First-principles data

With r²SCAN, we obtain for a Zn atom (bonded to 5 O; 3.68 Å from the defect) at an O vacancy (charge +2; the missing O was bonded to 2 In and 2 Ga; nearest metals Ga at 2.2 Å, In at 2.3 Å, Ga at 2.3 Å, In at 2.7 Å and Zn at 3.0 Å) in am-InGaZnO4 (remark: not checked against measurements; a learned potential made the glass; includes a lasting rearrangement of the glass; without the cell's charged background, about 0.2 eV higher per unit of positive charge; with the core hole its sign may differ) a Zn 1s BE shift (initial state only) vs. mean Zn BE of the defect-free film of -0.38 eV and a Zn 1s binding energy shift without final-state effects, relative to the same atom in the absence of the defect of 0.03 eV.